We ran PBEsol on HSE06 geometries on Li on Al's site in wurtzite AlN [P63mc] (charge -1, spin 1/2, about C3v symmetry) and found that its total spin population on the Al atoms is 0.02 electrons, its total spin population on the Li atoms is 0.02 electrons and its total spin population on the N atoms is 0.96 electrons.
We ran r²SCAN on HSE06 geometries on Hf_Al-Ca_Al in α-alumina [R-3c] (+2 charge state, S = 1, near-C1 symmetry) and found that its total spin population on the Al atoms is -0.03 electrons, its total spin population on the Ca atoms is 0.03 electrons, its total spin population on the Hf atoms is 0.00 electrons and its total spin population on the O atoms is 2.00 electrons.
We ran HSE06 hybrid DFT on H_i-Al_Ge in α-quartz germanium dioxide [P3121] (spin-1/2 center with charge +1 and roughly C1 symmetry) (remark: HSE06, which gave the structure, may spread the hole too far) and found that its total spin population on the Al atoms is -0.01 electrons, its total spin population on the Ge atoms is -0.01 electrons, its total spin population on the H atoms is 0.00 electrons and its total spin population on the O atoms is 1.03 electrons.
When an Al_B center in h-boron nitride (at the experimental lattice constants, -1 charge state, spin-1/2, near-Cs symmetry) is calculated with HSE06 hybrid DFT (remark: this charge is never the stable one), the total spin population on the Al atoms is 0.24 electrons, the total spin population on the B atoms is 0.48 electrons and the total spin population on the N atoms is 0.28 electrons.
We ran PBEsol on HSE06 geometries on N_C-Al_C in diamond (carbon) (q = +1, S = 1/2, approximate Cs symmetry) (remark: probably depends on the cell's size) and found that its total spin population on the Al atoms is 0.04 electrons, its total spin population on the C atoms is 0.95 electrons and its total spin population on the N atoms is 0.00 electrons.
We ran HSE06 hybrid DFT on Y_Hf-Al_Zr in ordered Hf0.5Zr0.5O2 [Pc] (polar o-phase, (001) planes stacked Hf/Zr/Hf/Zr, q = -1, spin state S = 1/2, local symmetry ~C1) (remark: this charge is never the stable one) and found that its total spin population on the Al atoms is -0.01 electrons, its total spin population on the Hf atoms is 0.00 electrons, its total spin population on the O atoms is 1.03 electrons, its total spin population on the Y atoms is 0.00 electrons and its total spin population on the Zr atoms is -0.01 electrons.
We ran r²SCAN on HSE06 geometries on Va_O-Al_Y in C-type yttrium oxide (net charge -1, electron spin 1/2, host Y site with 6 bonds to O averaging 2.28 Å, symmetry close to C1) and found that its total spin population on the Al atoms is 0.10 electrons, its total spin population on the O atoms is 0.27 electrons and its total spin population on the Y atoms is 0.62 electrons.